According to HSE12s, a 2D slab of Cl1 H2 La1 has an EA of 3.54 eV.

At the HSE06 level, the (110) surface of Hg2STe (I-42d) (8.8 Å film) shows an EA of 4.22 eV.

At the PBEsol level, the Cs1 In1 P2 Zn1(010) surface (C2/m) (8.3 Å film) shows an EA of 3.08 eV.

At the r2SCAN level, the H1 K1 Se3(001) surface (P1̄) (12.6 Å film) shows an EA of 3.76 eV.

At the r2SCAN level, the Ca2 Hf1 O4(100) surface (Pbam) (11.4 Å film) shows an EA of 2.91 eV.

According to PBEsol, the H2 Pd1 Rb2(110) surface (I4/mmm) (9.0 Å film) has an EA of 1.94 eV.

At the PBEsol level, a 2D slab of H2 Li1 N1 shows an EA of 1.47 eV.

At the TASK level, the Al1 As2 B1(100) surface (P4̄m2) (16.4 Å film) shows an EA of 4.08 eV.

According to MS-B86bl, the ordered In₀.₇₅Al₀.₂₅Sb(112̄0) surface (P3m1) (11.3 Å film) has an EA of 3.68 eV.

At the r²SCAN+D3(BJ) level, a 2D slab of 3R-WS₂ (2 layers) (remark: doubtful) shows an EA of 3.99 eV.

At the PBEsol level, a neutral vacant Cl site (site 1 of 3) in a sheet of Ag1 Cl3 Co1 (20-atom cell) (remark: not the ground state) shows an EA of 5.66 eV.

According to HISS, a 2D slab of S2 Zr1 (R3̄m) (1 layer) has an EA of 5.10 eV.

According to r2SCAN, the (100) surface of RbNaSe (P4/nmm) (9.6 Å film) has an EA of 1.45 eV.

At the rVV10 level, a 2D slab of I6 Li2 Te1 (R3̄) (2 layers) shows an EA of 4.60 eV.

At the sX-LDA level, the Cl1 Mn1 S2 Sb1(010) surface (Pnma) (5.7 Å film) (remark: not the ground state) shows an EA of 4.85 eV.

According to PBEsol, the (11-20) surface of MgCd3STe3 (P3m1) (4.5 Å film) has an EA of 3.22 eV.

At the HSE06 level, the Mg2 Pb1 S3(112̄0) surface (P3̄m1) (9.5 Å film) shows an EA of 3.36 eV.

According to HSE12, a neutral vacant Se site (next to 1 Pt and 2 Sn) in a sheet of Pt1 S4 Se2 Sn2 (27-atom cell) (remark: doubtful) has an EA of 4.57 eV.

At the PBEsol level, the (10-10) surface of In2AlAs3 (P63mc) (10.9 Å film) shows an EA of 4.14 eV.

At the PBEsol level, the As1 O8 V1 Y2(100) surface (I4̄m2) (10.6 Å film) shows an EA of 4.20 eV.

At the HSE06 level, the ordered Mg₀.₂Cd₀.₄Hg₀.₄S(100) surface (Imm2) (8.2 Å film) shows an EA of 4.23 eV.

At the HSEsol level, the Br1 La1 O1(100) surface (P4/nmm) (12.3 Å film) shows an EA of 1.28 eV.

At the r2SCAN level, the (010) surface of Rb4Au2O (C2/m) (4.3 Å film) shows an EA of 0.78 eV.

At the HSE12s level, a 2D slab of Cl1 Sb1 Se1 (P2₁/m) (3 layers) shows an EA of 4.99 eV.